First-principles data

rhombohedral La4MgZn2Al (R-3m)
functional: r2SCAN meta-GGA
3p-projected electron count per Al site in the occupied bands: 2.1
Al 3p-band center vs. EF (occupied states): -1.27 eV

hexagonal CsCeSeS (P-6m2)
functional: r²SCAN+rVV10
computed band gap: 0.8 eV

orthorhombic Rb2TiBr5 (Pmmm)
functional: r²SCAN+U+rVV10 shifted to the HSE06 gap
refractive index na at 589 nm: 1.83
refractive index along the b axis at 589 nm: 1.88
refractive index along the c axis at 589 nm: 1.86

triclinic PbIn2UBr8 (P-1)
functional: r²SCAN+U
6d-projected electron count per U site in the occupied bands: 2.2
5f-projected electron count per U site in the occupied bands: 2.8
U 5f-band center vs. VBM (occupied states): -1.23 eV
4p-projected electron count per Br site in the occupied bands: 5.3
Br 4p-band center vs. VBM (occupied states): -2.38 eV

hexagonal La3ZrSb5 (P63/mcm)
functional: r²SCAN+rVV10
spectral reflectance R(λ) at 450 nm: 48 %
spectral reflectance R(λ) at 550 nm: 49 %
spectral reflectance R(λ) at 633 nm: 50 %
spectral reflectance R(λ) at 650 nm: 51 %

monoclinic Sm2(Se2O5)2(SeO3) (P21/c)
functional: HSE06 hybrid DFT
remark: 4f levels left out
computed band gap: 5.1 eV

Hf3Zr2Ni2 (C2/m)
functional: r2SCAN meta-GGA
average volume per atom: 19 Å³ per atom

tetragonal Zr4RhCd (P4/mmm)
functional: r2SCAN meta-GGA
average Bader charge of Zr: 0.69 e
average Bader charge of Rh: -1.75 e
average Bader charge of Cd: -1.01 e

rhombohedral C18H48Ge4Si (R3)
functional: r²SCAN+rVV10
Bader volume averaged over Ge sites: 17.1 Å3
Bader volume averaged over Si sites: 7.4 Å3
Bader volume averaged over C sites: 11.4 Å3
Bader volume averaged over H sites: 7.2 Å3

C13H18N2O7 (P1)
functional: r²SCAN+rVV10 shifted to the HSE06 gap
static refractive index n(0): 1.63
high-frequency dielectric constant ε∞: 2.67
n at 589 nm: 1.66
Δn(λ → ∞): 0.246
birefringence at 589 nm: 0.274
Vd: 37

CrSeS (R3m)
functional: r²SCAN+rVV10
D(EF): 0.52 per eV per atom

orthorhombic Ta6W5Mo (Immm)
functional: r2SCAN meta-GGA
average Bader charge of Ta: 0.67 e
average Bader charge of W: -0.72 e
average Bader charge of Mo: -0.42 e

tetragonal Rh2AgZn3 (P4/mmm)
functional: r2SCAN meta-GGA
partial DOS of Rh 4d states at EF per eV and Rh atom: 0.36
partial DOS of Ag 4d states at EF per eV and Ag atom: 0.025
partial DOS of Zn 3d states at EF per eV and Zn atom: 0.010

rhombohedral Sc3AgC (R-3c)
functional: r2SCAN meta-GGA
m(Sc): 0.07 μ_B

tetragonal Zr2FePt3Si4 (P-4m2)
functional: r2SCAN meta-GGA
Bader volume averaged over Zr sites: 14.0 Å3
Bader volume averaged over Fe sites: 11.9 Å3
Bader volume averaged over Pt sites: 23.5 Å3
Bader volume averaged over Si sites: 11.4 Å3

trigonal Al2CrF9 (P-3m1)
functional: r²SCAN+U
E above hull: 25 meV atom⁻¹
density: 3.11 g/cm³

K4Mn3F12 (I41/amd)
functional: HSE06 hybrid DFT
computed band gap: 2.9 eV

monoclinic La4RuSi (C2/c)
functional: r2SCAN meta-GGA
heat of formation: -0.4 eV/atom

ScRh5In4 (P4/mmm)
functional: r2SCAN meta-GGA
main component Vzz of the EFG tensor at Sc: 0.81 ×10²¹ V/m²
quadrupole asymmetry parameter for scandium: 0.00
magnitude of the Sc quadrupole coupling constant: 4.30 MHz
frequency of the uppermost Sc NQR line: 0.921 MHz

orthorhombic NiIn3 (Cmcm)
functional: r2SCAN meta-GGA
D(EF): 0.31 per eV per atom

monoclinic Fr5Br2Cl3 (C2/m)
functional: r²SCAN+rVV10
average Bader charge of Fr: 0.85 e
average Bader charge of Br: -0.85 e
average Bader charge of Cl: -0.86 e

monoclinic K2ZrRe2N6 (C2/m)
functional: r2SCAN meta-GGA
electron effective mass m*: 0.56 m0

orthorhombic AgVO2(SeO3) (Pbcm)
functional: r2SCAN meta-GGA
minimum V–O interatomic distance: 1.60 Å
minimum Se–O interatomic distance: 1.68 Å
minimum Ag–O interatomic distance: 2.31 Å

orthorhombic Mg5Au6Ga (Immm)
functional: r2SCAN meta-GGA
average volume per atom: 17 Å³ per atom